DFT results

compound  space group  system  functional  result
Al2Ni  P-3m1  +1.5% biaxial (0001) strain at constant perpendicular cell length  MS2  DOS within ~0.2 eV of EF 0.411 states/eV per atom; strain energy per atom 5.310 meV per atom; mean in-plane stress (negative in compression) 3.984 GPa
BiPb  P4/mmm  -3% biaxial (110) strain at constant perpendicular cell length  DFT-PBE  DOS within ~0.2 eV of EF 0.514 states/eV per atom; average Fermi velocity 11.26 10⁵ m/s; mean in-plane stress (negative in compression) -3.277 GPa